harmonic transition-state theory on rev-vdW-DF2 predicts that the reaction TiCpCl3* → TiCl3* + (Cp)* on Si-terminated C54-TiSi2(111) precovered with 7.3 CH3 per nm² (1.36 nm² cell) (remark: this method missed its lab check on clean surfaces' barriers; the surface itself rearranges; the layer rearranges into a lower form than its reference; counts from the reactant's rearranged layer; the top may be too high, as its layer is in a higher form than the reactant's; may include a further rebuilding of the surface; only an estimate, as no saddle converged; may be too fast, as any rise to the separated fragments isn't counted) has a base-10 logarithm of the forward reaction rate constant in s⁻¹ at 200 °C of -17.0, a base-10 logarithm of the forward reaction rate constant in s⁻¹ at 300 °C of -11.4 and a base-10 logarithm of the forward reaction rate constant in s⁻¹ at 400 °C of -7.5.

harmonic transition-state theory on optB88-vdW//rev-vdW-DF2 gives the reaction Cu(P(CH3)3)(Cp)* → Cu(P(CH3)3)* + (Cp)* on Al-terminated θ-CuAl2(001) precovered with 3.3 (Cp) per nm² (1.83 nm² cell) (remark: the same calculation in rev-vdW-DF2 missed its lab check on clean surfaces' barriers; the barrier may be far too high, as the path may not begin at the reactant's lowest pose; the surface itself rearranges; the layer rearranges into a higher form than its reference, and a lower one may exist; the search may have missed a lower arrangement of the layer; may be too fast, as any rise to the separated fragments isn't counted) a base-10 logarithm of the forward reaction rate constant in s⁻¹ at 200 °C of 6.9, a base-10 logarithm of the forward reaction rate constant in s⁻¹ at 300 °C of 7.6 and a base-10 logarithm of the forward reaction rate constant in s⁻¹ at 400 °C of 8.0.